Computed values

According to DFT (r2SCAN), a titanium atom occupying a tungsten lattice site (TiW) in Ta₃W (space group P4/mmm, No. 123) (1 out of 8) has a substitution energy E_sub of 0.23 eV.

At the DFT (LDA) level, a silver atom occupying a palladium lattice site (AgPd) in Pd₂Pt₅Zn (space group Pbam, No. 55) (1 out of 8) (remark: doubtful: it includes the strain energy of another functional's geometry) shows a substitution energy E_sub of 0.37 eV.

At the PET-MAD-S 1.6 (machine-learned potential) level, Ba substituting for La (8-fold site) in La4CuO7 (space group C2/m) (1 in 12) shows a substitution energy E_sub of 3.07 eV.

According to MACE-MPA-0+D3(BJ) (machine-learned potential), a germanium atom occupying a bismuth lattice site (GeBi) (site 3 of 4) in Bi₄S₂Sb₂Te₇ (space group P1, No. 1) (1 out of 8) has a substitution energy E_sub of 0.45 eV.

At the r2SCAN+rVV10 level, a cobalt atom occupying a platinum lattice site (CoPt) in IrMgPtTi (space group I4̄m2, No. 119) (1 out of 8) shows a substitution energy E_sub of 1.66 eV.

At the DFT (r2SCAN) level, a copper atom occupying a silver lattice site (CuAg) in Ag₂Mg₁₃ (space group P1̄, No. 2) (1 out of 6) shows a substitution energy E_sub of 0.41 eV.

At the r2SCAN+SOC level, Sn substituting for Al in Ag4Zn2Al (space group Cmmm) (1 in 4) (remark: doubtful) shows a substitution energy E_sub of 0.50 eV.

According to BLYP, a potassium atom occupying a tungsten lattice site (KW) (5-fold site) in La₂O₉W₂ (space group P1̄, No. 2) (1 out of 4) (remark: doubtful: it includes the strain energy of another functional's geometry) has a substitution energy E_sub of 11.56 eV.

At the DFT (r2SCAN) level, a rhodium atom occupying a cobalt lattice site (RhCo) in CoCuF₆ (space group R3̄, No. 148) (1 out of 4) (remark: doubtful: the reference from which the result counts may be unsound) shows a substitution energy E_sub of 1.09 eV.

According to BEEF-vdW, a zinc atom occupying a gallium lattice site (ZnGa) in AuGaZr (space group Pnma, No. 62) (1 out of 8) (remark: doubtful: it includes the strain energy of another functional's geometry) has a substitution energy E_sub of 1.23 eV.

At the BEEF-vdW level, an iodine atom occupying a tellurium lattice site (ITe) (site 2 of 3) in Hg₃Te₅Zn₂ (space group F222, No. 22) (1 out of 15) (remark: doubtful: it includes the strain energy of another functional's geometry) shows a substitution energy E_sub of 0.01 eV.

According to DFT (r2SCAN), a sulfur atom occupying an arsenic lattice site (SAs) (site 3 of 3) in Al₆As₃P₂Sb (space group P3m1, No. 156) (1 out of 9) has a substitution energy E_sub of 0.51 eV.

According to SevenNet-0 (machine-learned potential), a substitutional K impurity at the Rb site in HoNaRb2F6 (space group Fm-3m) (substitution level 1/6) has a substitution energy E_sub of 0.09 eV.

According to hybrid DFT (HSE06), a gold atom occupying a palladium lattice site (AuPd) in C11b PdTi₂ (1 out of 9) has a substitution energy E_sub of 0.64 eV.

According to PBEsol+D3(BJ), a selenium atom occupying a carbon lattice site (SeC) (5-fold site) in rhombohedral Al₄C₃ (space group R3̄m, No. 166) (1 out of 27) (remark: doubtful: it includes the strain energy of another functional's geometry) has a substitution energy E_sub of 2.49 eV.

At the DFT (r2SCAN) level, a phosphorus atom occupying a carbon lattice site (PC) in CTaTi₃ (space group C2/m, No. 12) (1 out of 6) shows a substitution energy E_sub of 0.54 eV.

At the r2SCAN+D3(BJ)-ATM level, a chlorine atom occupying a bromine lattice site (ClBr) in AgBr₆Fr₂La (space group Fm3̄m, No. 225) (1 out of 18) shows a substitution energy E_sub of -0.32 eV.

At the r2SCAN+rVV10 level, B substituting for O in MgZr3O (space group Pm-3m) (1 in 8) (remark: doubtful: it includes the strain energy of another functional's geometry) shows a substitution energy E_sub of 4.24 eV.

According to rMS-RPBEl, Sb substituting for Pb (site 2 of 4) in Pb4SnSe4Te (space group Cm) (1 in 12) (remark: doubtful: it includes the strain energy of another functional's geometry) has a substitution energy E_sub of 1.39 eV.

According to r2SCAN+D4+SOC, an antimony atom occupying a selenium lattice site (SbSe) (3-fold site) in ClSe₂ (space group C2/m, No. 12) (1 out of 24) (remark: doubtful: it includes the strain energy of another functional's geometry) has a substitution energy E_sub of -0.56 eV.

According to DFT (r2SCAN), As substituting for S in HgCdSTe (space group R3m) (1 in 7) (remark: doubtful) has a substitution energy E_sub of 1.16 eV.

At the DFT (LDA) level, Nb substituting for Ti in L12 TiAl3 (space group Pm-3m) (1 in 8) (remark: doubtful: it includes the strain energy of another functional's geometry) shows a substitution energy E_sub of 0.55 eV.

According to DFT (PBEsol), a silicon atom occupying an arsenic lattice site (SiAs) (site 3 of 3) in Al₅As₃BN₃ (space group P3m1, No. 156) (1 out of 12) has a substitution energy E_sub of 0.79 eV.

At the DFT (PBEsol) level, Cu substituting for Ag (4-fold site) in CaAg5F8 (space group I-4) (1 in 10) shows a substitution energy E_sub of -1.05 eV.

At the hybrid DFT (HSE06) level, an aluminum atom occupying a tin lattice site (AlSn) in Cu₂HgS₄Sn (space group I4̄2m, No. 121) (1 out of 4) (remark: doubtful: it includes the strain energy of another functional's geometry) shows a substitution energy E_sub of -1.18 eV.

At the MACE-MPA-0 (machine-learned potential) level, a magnesium atom occupying a tin lattice site (MgSn) in BiLa₆Sn (space group P4/mmm, No. 123) (1 out of 4) shows a substitution energy E_sub of 2.09 eV.

According to PET-OMAD-S (machine-learned potential), a tungsten atom occupying a titanium lattice site (WTi) (5-fold site) in N₃Ti₄ (space group Cmmm, No. 65) (1 out of 16) has a substitution energy E_sub of 2.87 eV.

At the DFT (r2SCAN) level, Se substituting for Te in AgGaSTe (space group I212121) (1 in 8) shows a substitution energy E_sub of -0.48 eV.

At the hybrid DFT (HSE06) level, a gold atom occupying a nickel lattice site (AuNi) in NiPb₃Y₅ (space group P6₃/mcm, No. 193) (1 out of 4) shows a substitution energy E_sub of -0.71 eV.

According to BEEF-vdW, a thallium atom occupying a tin lattice site (TlSn) (next to 6 Se) in Ge₃SSe₄Sn₂ (space group Cm, No. 8) (1 out of 6) (remark: doubtful: it includes the strain energy of another functional's geometry) has a substitution energy E_sub of 0.40 eV.

According to DFT (PBEsol), a hafnium atom occupying a tin lattice site (HfSn) in NiAs-type PtSn (1 out of 16) has a substitution energy E_sub of -0.68 eV.

According to MACE-MPA-0 (machine-learned potential), a hydrogen atom occupying an oxygen lattice site (HO) in scheelite-type O₄SiZr (1 out of 16) has a substitution energy E_sub of 3.97 eV.